Simulation summary

silicon and cerium co-doped tetragonal-phase ZrO₂ (P42/nmc), at 3.12% and 3.12% of cation sites, respectively, stress-free, one quasi-random Zr30SiCeO64 cell by PBEsol (remark: the same calculation in r2SCAN+rVV10 missed its lab check) -> energy above the polar orthorhombic phase (Pca2_1) -23.3 meV per formula unit
non-polar orthorhombic (Pbcn) Hf0.75Zr0.25O2 with Ti on 6.25% of the cation sites, stress-free, one quasi-random Hf23Zr7Ti2O64 cell by HSE06 on r²SCAN+rVV10 geometries (remark: not checked against measurements) -> energy above the polar orthorhombic phase (Pca2_1) -15.7 meV per formula unit